Computed values

Calculations on Ga$_{7}$Pd$_{4}$La$_{3}$ (space group C2/m) with r2SCAN yield a 5d-projected local density of states at the Fermi level per eV per lanthanum atom of 0.65, a 4f-projected local density of states at the Fermi level per eV per lanthanum atom of 0.084, a 4d-projected local density of states at the Fermi level per eV per palladium atom of 0.17, a 4s-projected local density of states at the Fermi level per eV per gallium atom of 0.043 and a 4p-projected local density of states at the Fermi level per eV per gallium atom of 0.40.
Calculations on CsCl-type GdAl (space group Pm-3m) with r2SCAN yield a 5d-projected local density of states at the Fermi level per eV per gadolinium atom of 0.18, a 4f-projected local density of states at the Fermi level per eV per gadolinium atom of 0.027 and a 3p-projected local density of states at the Fermi level per eV per aluminum atom of 0.11.
Calculations on InAu$_{5}$Si (space group P4/mmm) with r2SCAN yield a 5d-projected local density of states at the Fermi level per eV per gold atom of 0.099, a 5s-projected local density of states at the Fermi level per eV per indium atom of 0.15, a 5p-projected local density of states at the Fermi level per eV per indium atom of 0.44 and a 3p-projected local density of states at the Fermi level per eV per silicon atom of 0.35.
Calculations on Dy4Ir7Ge6 (space group Im-3m) with r2SCAN yield a 5d-projected local density of states at the Fermi level per eV per dysprosium atom of 0.35, a 5d-projected local density of states at the Fermi level per eV per iridium atom of 0.35, a 4s-projected local density of states at the Fermi level per eV per germanium atom of 0.008 and a 4p-projected local density of states at the Fermi level per eV per germanium atom of 0.12.
With r2SCAN, we obtain for Rb6Au4F (space group P4/mnc) a 5d-projected local density of states at the Fermi level per eV per gold atom of 0.010 and a 2p-projected local density of states at the Fermi level per eV per fluorine atom of 0.020.
Calculations on ZrCuKTe$_{2}$S (space group Cmcm) with r²SCAN+rVV10 yield a 3d-projected local density of states at the Fermi level per eV per copper atom of 0.014, a 4d-projected local density of states at the Fermi level per eV per zirconium atom of 0.096, a 5s-projected local density of states at the Fermi level per eV per tellurium atom of 0.00, a 5p-projected local density of states at the Fermi level per eV per tellurium atom of 0.023 and a 3p-projected local density of states at the Fermi level per eV per sulfur atom of 0.011.
Calculations on GaRu$_{6}$Mn$_{5}$ (space group Cmmm) with r2SCAN yield a 3d-projected local density of states at the Fermi level per eV per manganese atom of 0.32, a 4d-projected local density of states at the Fermi level per eV per ruthenium atom of 0.54, a 4s-projected local density of states at the Fermi level per eV per gallium atom of 0.038 and a 4p-projected local density of states at the Fermi level per eV per gallium atom of 0.23.
With r2SCAN, we obtain for Ga$_{2}$FeTa$_{6}$ (space group P-62m) a 5d-projected local density of states at the Fermi level per eV per tantalum atom of 0.50, a 3d-projected local density of states at the Fermi level per eV per iron atom of 0.65, a 4s-projected local density of states at the Fermi level per eV per gallium atom of 0.007 and a 4p-projected local density of states at the Fermi level per eV per gallium atom of 0.090.
Calculations on InNi$_{6}$Mg$_{5}$ (space group Cmmm) with r2SCAN yield a 3d-projected local density of states at the Fermi level per eV per nickel atom of 0.37, a 5s-projected local density of states at the Fermi level per eV per indium atom of 0.050 and a 5p-projected local density of states at the Fermi level per eV per indium atom of 0.40.
With r²SCAN+rVV10, we obtain for Pa$_{6}$P$_{2}$Te$_{3}$S (space group C2/m) a 6d-projected local density of states at the Fermi level per eV per protactinium atom of 0.59, a 5f-projected local density of states at the Fermi level per eV per protactinium atom of 2.51, a 3p-projected local density of states at the Fermi level per eV per phosphorus atom of 0.033, a 5s-projected local density of states at the Fermi level per eV per tellurium atom of 0.005, a 5p-projected local density of states at the Fermi level per eV per tellurium atom of 0.021 and a 3p-projected local density of states at the Fermi level per eV per sulfur atom of 0.026.
Calculations on FeCo2Pt6 (space group Fmmm) with r2SCAN yield a 3d-projected local density of states at the Fermi level per eV per iron atom of 0.32, a 3d-projected local density of states at the Fermi level per eV per cobalt atom of 0.56 and a 5d-projected local density of states at the Fermi level per eV per platinum atom of 0.31.
With r2SCAN, we obtain for Nb$_{4}$GeC$_{2}$N (space group P-6m2) a 4d-projected local density of states at the Fermi level per eV per niobium atom of 0.60, a 4s-projected local density of states at the Fermi level per eV per germanium atom of 0.022, a 4p-projected local density of states at the Fermi level per eV per germanium atom of 0.39, a 2p-projected local density of states at the Fermi level per eV per carbon atom of 0.11 and a 2p-projected local density of states at the Fermi level per eV per nitrogen atom of 0.13.